DFT results

compound & symmetry & system & theory & remark & result \\
\hline
Ag$_8$Ru$_8$O$_{27}$ & #21 & compare: elements & DFT-PBEsol & - & band gap in PBEsol 0.00 eV \\
Hf$_3$Bi$_2$ & #139 & (001)-oriented surface & optB86b-vdW & - & surface energy 0.44 J/m² \\
GdCuHg$_{30}$Se$_8$S$_{24}$ & #8 & - & r2SCAN+rVV10 & the magnetic order is undecided & net magnetic moment 0.11 μB per atom \\
Ba$_2$PbTiO$_6$ & #225 & $\mathrm{Va_{O}}$[0] defect & r2SCAN+rVV10 & - & change of the net moment by a vacancy 0.00 μB \\
KLaSiO4 & P21/c & - & DFT-HSE06 & - & calculated band gap 6.46 eV \\
V3FePt2 & P4/mmm & - & DFT-r2SCAN & - & density 12.27 g/cm³; energy above competing phases 141 meV/atom; cohesive energy 5.38 eV/atom; states at Fermi level 0.85 per eV per atom \\
Re$_5$RuAl$_7$ & #129 & - & DFT-PBEsol & - & lowest plasma frequency of any direction 0.22 eV; highest plasma frequency of any direction 1.64 eV; plasma frequency along a 1.64 eV; plasma frequency along b 1.64 eV; plasma frequency along c 0.22 eV; root-mean-square Fermi velocity 2.84 10⁵ m/s \\
Cs$_2$KYH$_6$ & #225 & gap: HSE06, wavelength: 589, thickness: 500 & r2SCAN with independent particles and HSE06's gap, at long wavelengths & - & long-wave refractive index by independent particles 1.70; long-wave birefringence by independent particles 0.000 \\